| Crystal | Method | Result |
|---|---|---|
| a (21-30) grain boundary in Ru | LDA (SIESTA, unrelaxed, basis: double-ζ polarised, transmission mesh ang: 130) | grain boundary specific resistivity 0.57 fΩ m² |
| insertion reaction SiHF + H3Si–Cl → H3Si–SiHF–Cl | ωB97M-V (PySCF) | binding energy of the pre-reaction complex 22.54 kJ mol⁻¹; ΔE‡ for insertion 13.15 kJ mol⁻¹; E(products) − E(reactants) -186.29 kJ mol⁻¹ |
| gallium replacing silicon at site 3 (surrounded by 2 Ti and 4 Si) in atomic plane 1 of sample 2 of an amorphous Ti0.33Si0.67 contact on silicon | r2SCAN (VASP, relaxed, force limit: 0.01) | energy change on segregation from the bulk -1.10 eV; electron Schottky barrier shift Δφ_Bn 0.0567 eV; added volume ΔV from the dopant -2.38 Å³ |
| Sb for Si in the film (site 1, with 1 Ni and 3 Si as neighbours) at a contact of amorphous Ni0.50Si0.50 on Si, sample 3 | r2SCAN (VASP, relaxed) | energy change on segregation from the bulk -0.774 eV; electron Schottky barrier shift Δφ_Bn -0.176 eV; added volume ΔV from the dopant 8.25 Å³ |
| chemisorbed oxygen on Ag(111) with +0.7% lattice strain | the mean of r2SCAN and BEEF-vdW | adsorption energy E_ads of O at 1/4 monolayer -0.385 eV; ν_⊥(O) at 1/4 ML 357 cm⁻¹; surface–subsurface layer swap energy with adsorbed O 0.00 eV per atom |
| Sb impurity occupying Si site 1 in layer 4 of an amorphous Ti0.50(Si,Ge)0.50 contact to Si0.5Ge0.5 (2 Ge and 2 Si neighbors, wide sample 3) | a tunnelling model on r2SCAN (VASP, relaxed) | log10(contact resistivity in ohm-cm²) -9.27 |
| H3Si–SH bond insertion by SiHCl | OrbMol (a learned potential, on PBE0 structures) | ΔE‡ for insertion 3.31 kJ mol⁻¹; E(products) − E(reactants) -184.32 kJ mol⁻¹ |
| Σ5(210) grain boundary in Cu, second form, with its roomy atom taken out and its tight atom taken out | PET-MAD (a learned potential) | average segregation energy per defect -1.19 eV; GB energy 1.06 J/m2; excess volume 0.278 angstrom |
| H3Si-OSiF (SiO elimination) | OrbMol (a learned potential, on PBE0 structures) | reaction barrier height ΔE‡ 1.808 eV; energy of reaction 1.820 eV |
| oxygen on W(110), after 100 L of O2 at 300 K | kinetic Monte Carlo on PET-MAD (a learned potential) | O coverage 0.75 ML |
| Si(001)/SiO2 interface model B, O migration path NH-Si(4+)-SiH2 (two O replaced by NH and SiH2, around #23, Si-O-Si 151 and 169 deg) | hybrid DFT (HSE06) | energy difference for the hop (final minus initial) -4.04 eV; activation energy for migration 1.47 eV |
| oxygen on a monolayer of Li on Ir on Ag(111) at +2% strain | PET-MAD (a learned potential) | adsorption energy E_ads of O at 1/4 monolayer -4.60 eV; energy of adsorption of additional oxygen from 1/4 up to 1/2 monolayer coverage -3.45 eV; differential E_ad of O (θ from 1/2 to 1 ML) -2.11 eV; ν_⊥(O) at 1/4 ML 397 cm⁻¹ |